First-principles data

Calculations on Sn replacing Ta in L12 Rh3Ta in Pm-3m, no. 221 (1 in 8) with hybrid DFT (HSE06) yield a substitution energy of 1.19 eV.